1. CrAl2Ga2 (Fmmm, No. 69): SevenNet-0 (machine-learned potential) (remark: doubtful: the cell and its end members may not have kept one structure) energy of mixing from CrGa4 and CrAl4 in the Im-3m structure -10.03 meV/atom
2. CrAl3Ga (R-3m, No. 166): HSE06 (remark: doubtful: the cell and its end members may not have kept one structure) energy of mixing from CrGa4 and CrAl4 in the Im-3m structure -6.683 meV/atom